Calculated properties

Compound, Symmetry, Case, Functional, Mean outward shift of the defect site's first shell of neighbours [Å], Largest shift of a host atom [Å]
rock-salt strontium telluride, "Fm-3m, no. 225", "neutral tellurium-site vacancy, 32-atom cell", r²SCAN, -0.045, 0.045